Task: estimate the RPBE//rev-vdW-DF2 result for the reaction AlH(CH3)Cl* → AlH(CH3)* + Cl* on Al-terminated RuAl(100).
Answer: activation barrier from the adsorbed reactant 0.56 eV and energy of the transition state relative to the gas-phase reactant -1.06 eV

Q: What does r2SCAN+rVV10 give for the reaction H2(g) + Br* → H* + HBr(g) (exchange with a surface group; the two bonds swap partners) at a surface Ge atom on Br-covered Ge(001)-2×1 (2.56 nm² cell)?
A: The length of the new H-Ge bond in the product is 1.53 Å.

Q: What does ωB97M-V give for the gas-phase reaction Sc(acac)3 → Sc(acac)2(CH3) + CH3C(O)CHCO (acac: acetylacetonate) (remark: a bond opens before this saddle, over an unknown barrier)?
A: The magnitude of the transition state's imaginary frequency is 159 cm-1, the C-C distance in the transition state (breaking bond) is 2.635 Å, the Sc-O distance in the transition state (breaking bond) is 2.149 Å and the Sc-C distance in the transition state (forming bond) is 2.283 Å.

Task: estimate the HSE06-D3//r2SCAN+rVV10 result for TaCl5 adsorbed on Si(111), with one CH3 on each top Si atom (coverage 0.87 per nm², intact) (remark: not checked against measurements; the gap nearly closes, so it's sensitive to the cell and method).
Answer: adsorption energy (negative if bound) -0.49 eV

Q: What does ωB97M-V//ωB97X-D3(BJ) give for gaseous ZnCl2 (name: zinc dichloride)?
A: The change in the cation's energy on relaxing from the neutral's geometry is -0.01 eV and the change in the anion's energy on relaxing from the neutral's geometry is -0.92 eV.

Task: estimate the rev-vdW-DF2 result for Ge_Ir in IrAl(110) (Al/Ir-terminated, site depth 0.3 Å).
Answer: height of Ge above the clean surface's top atoms 0.10 Å, displacement of Ge from the lattice site 0.35 Å, distance from Ge to the nearest Ir 2.51 Å, distance from Ge to the nearest Al 2.88 Å, Bader charge of Ge 0.10 e and largest displacement of a host atom 0.52 Å

Q: What does hybrid DFT (HSE06) give for an indium dopant on an aluminum site (In$_\text{Al}$) in AlSb (neutral) (remark: its small supercell probably lowers the symmetry)?
A: The distance from In to Sb (the 4 nearest Sb) is 2.78 Å and the stretching force constant between In and Sb (the 4 nearest Sb) is 5.4 eV/Å².

Q: What does ωB97M-V/SMD//B3LYP-D4 give for hydrolytic cleavage of the scandium–oxygen bond of the Sc$_2$O$_3$ model compound ScF$_2$(H$_2$O)-OSc(OH)$_2$(H$_2$O) by H$_3$O⁺ in aqueous acid (3 further explicit waters, etchant at 1 mol/L, hydrolysis) (remark: this method missed its lab check; the change with temperature is unreliable; the metal has fewer neighbors than in many solids, so may react far more easily than its film; the metal may hold too few waters; ωB97M-V's barriers on metals are below measured ones; forms with a further bridge, which can be much lower, were left out)?
A: The Gibbs energy barrier at 80 °C (largest rise from the reactants or any minimum reached first) is 59.5 kJ/mol, the log10 of the Eyring rate per bond in s⁻¹ (80 °C, 1 mol/L of etchant) is 4.1, the Gibbs energy barrier at 160 °C (largest rise from the reactants or any minimum reached first) is 62.7 kJ/mol and the log10 of the Eyring rate per bond in s⁻¹ (160 °C, 1 mol/L of etchant) is 5.4.

Q: What does ωB97M-V/SMD//B3LYP-D4 with 12 explicit outer waters give for [Ce(C$_2$H$_3$O$_2$)$_2$(H$_2$O)$_6$]+ in water (capped square antiprismatic, doublet, ligand bound by 3 carboxyl O; ligand, in any protonation state: acetate)?
A: The total intrinsic atomic orbital charge on the outer waters is -0.02 e.

Q: What does rev-vdW-DF2 give for cyclo[CH(CH$_2$CH$_3$)CH$_2$CH$_2$CH$_2$CH$_2$]* + * → cyclo[C(CH$_2$CH$_3$)CH$_2$CH$_2$CH$_2$CH$_2$]* + H* over Rh(211) (remark: this method missed its lab check)?
A: The activation barrier from the adsorbed reactant is 0.48 eV and the energy of the transition state relative to the gas-phase reactant is -0.49 eV.

Q: What does PBEsol on HSE06 geometries give for the hafnium-vacancy pair (Hf$_\text{Si}$–V$_\text{O}$) in alpha-quartz SiO$_2$ (#154) (charge +1, spin 1/2, about C1 symmetry, nucleus: O with 2 Si at 1.59 to 1.64 Å, 1.59 Å from the atom with the most spin) (remark: this charge is never the stable one)?
A: The isotropic ¹⁷O hyperfine coupling a is -50.2 MHz, the axial ¹⁷O hyperfine coupling b (A∥ = a + 2b) is -9.83 MHz, the quadrupole coupling eQVzz/h of ¹⁷O is -4.80 MHz and the net spin on the atom (in its Voronoi cell) is 0.068 electrons.

Task: estimate the r2SCAN + Boltzmann transport with a constant relaxation time result for Hg$_3$Tl (#221) (r2SCAN structure) (remark: this method missed its lab check on Hall coefficients for a constant mean free path).
Answer: ordinary weak-field Hall coefficient at 295 K (negative if electron-like) -4.46 ×10⁻¹⁰ m³/C

Q: What does r2SCAN+rVV10//rev-vdW-DF2 give for Al(C$_2$H$_5$)$_3$* on Al/Ni-terminated NiAl(110) precovered with 12.8 Al*/nm² (0.94 nm² cell) (remark: the same calculation in rev-vdW-DF2 missed its lab check on clean surfaces; an adsorbed state may be short-lived)?
A: The adsorption energy (negative if bound) is -1.39 eV and the change in adsorption energy from the clean surface (positive if weaker) is -0.02 eV.

Task: estimate the r2SCAN with HSE06 band edges result for a tin dopant on an aluminum site (Sn$_\text{Al}$) in ordered Sc$_{0.125}$Al$_{0.875}$N (#8) (an ordered alloy, on the 2a site with 4 N neighbours at a mean 1.91 Å, with the pure elements as reservoirs) (remark: not checked against measurements).
Answer: formation energy with Fermi level in mid gap 3.86 eV and most stable charge with Fermi level in mid gap 1 e

Q: What does r2SCAN + SOC give for paolovite (Pd$_2$Sn) (r2SCAN structure, axes b < a < c)?
A: The ballistic conductance per area (across the (111) plane) is 0.555 ×10¹⁵ S/m².

Task: estimate the rev-vdW-DF2 result for the Co(CO)$_3$(NO)/TiN(100) adsorption system with a bare substrate (coverage 0.86 per nm², intact) (remark: partly dissociated, with a bond stretched by over 18%).
Answer: shortest bond from adsorbate N to surface Ti 1.91 Å

Task: estimate the scalar-relativistic PBE0 result for a single gas-phase pair of neutral Cr and Rh atoms (lowest electronic state found, head-on collision, by centre-of-mass energy) (remark: not checked against measurements).
Answer: distance of closest approach (at 1 eV) 1.683 Å, distance of closest approach (at 3 eV) 1.588 Å, distance of closest approach (at 10 eV) 1.421 Å, distance of closest approach (at 30 eV) 1.234 Å, distance of closest approach (at 100 eV) 1.009 Å and distance of closest approach (at 300 eV) 0.801 Å

Task: estimate the RPBE on r2SCAN geometries result for Ir on Ni's site in amorphous Ni50Zr50 (mean over sites) (remark: not checked against measurements; a learned potential made the glass; only 2 sites gave a value).
Answer: substitution energy (against bulk Ir and bulk Ni) -0.97 eV

Task: estimate the DFT (r2SCAN) result for an In atom (bonded to 6 O; 3.76 Å from the defect) at an O vacancy holding one H (charge -1; as H on metal; the missing O was bonded to 1 In, 1 Ga and 1 Zn; nearest metals In at 1.8 Å, Zn at 1.9 Å, Ga at 2.1 Å, In at 2.7 Å and In at 3.5 Å) in a-InGaZnO$_4$ (remark: such values missed their lab check, which had only other elements; a learned potential made the glass; it may ionize in a larger cell; metals trap two of the electrons, and in HSE06 such forms are almost never as stable as charge +1).
Answer: quadrupole coupling C_Q of ¹¹⁵In 105 MHz and field-gradient asymmetry η 0.57

Q: What does harmonic transition-state theory on rev-vdW-DF2 give for *MoOCl$_4$ → *MoOCl$_3$ + *Cl on C$_2$H$_5$*-precovered Mo(110), 3.6 C$_2$H$_5$* nm⁻² (1.12 nm² cell) (remark: this method missed its lab check on clean surfaces' barriers; the layer rearranges into a higher form than its reference, and a lower one may exist; an adsorbed state may be short-lived; it may split as it lands; may be too fast, as any rise to the separated fragments isn't counted)?
A: The log10 of the forward rate constant in s⁻¹ (200 °C) is 11.3, the log10 of the forward rate constant in s⁻¹ (300 °C) is 11.6 and the log10 of the forward rate constant in s⁻¹ (400 °C) is 11.7.

Q: What does HSE06 on r2SCAN geometries give for cubic SiC (3C, F-43m) with 3.7% of the carbon atoms replaced by bismuth (1.8×10²¹ cm⁻³) (periodic array of neutral dopants, at the undoped r2SCAN lattice, no spin-orbit coupling) (remark: not checked against measurements; the valence band edge is ill-defined)?
A: The calculated mean energy of the impurity band in the gap (above the valence band edge) is 0.75 eV, the calculated bottom of the impurity band in the gap (above the valence band edge) is 0.28 eV, the calculated top of the impurity band in the gap (above the valence band edge) is 1.06 eV, the filling of the impurity band in the gap is 100 %, the share on Bi of the impurity band in the gap is 31 % and the share on Bi's neighbors of the impurity band in the gap is 16 %.

Task: estimate the DFT (r2SCAN) result for a boron dopant on a tantalum site (B$_\text{Ta}$) in orthorhombic Ta$_3$N$_5$ (on the 8f site with 6 N neighbours at a mean 2.09 Å).
Answer: Bader charge of the B atom (defect charge +4) 2.27 e and Bader charge of the B atom (defect charge -2) 2.27 e

Task: estimate the HSE06 + a hydrogenic model with r2SCAN's band mass result for an antimony dopant on a sulfur site (Sb$_\text{S}$) in rhombohedral MoS$_2$ (on the 3a site with 3 Mo neighbours at a mean 2.40 Å) (remark: not checked against measurements).
Answer: transition level above valence band (0/-1) 0.08 eV and transition level below conduction band (0/-1) 1.25 eV

Q: What does ωB97M-V/SMD//B3LYP-D4 with no outer waters give for [Fe(C$_4$H$_4$O$_6$)(H$_2$O)$_4$]+ in water (octahedral, sextet, ligand bound by 1 alcohol O and 1 carboxyl O, protonated at alcohol O and carboxyl O; ligand, in any protonation state: L-tartrate)?
A: The Wiberg bond order from Fe to the ligand's alcohol O is 0.62, the Wiberg bond order from Fe to the ligand's carboxyl O is 0.33, the lowest Wiberg bond order from Fe to water is 0.17 and the highest Wiberg bond order from Fe to water is 0.22.